Computed values

| crystal | symmetry | case | theory | shortest boron-copper distance [Å] |
|---|---|---|---|---|
| Cu | Fm-3m | Ru-B pair (Ru on Cu's site and interstitial B), 108-site supercell, 4.09 Å apart, sharing 1 host neighbour, B beside 6 Cu | DFT-r2SCAN | 1.92 |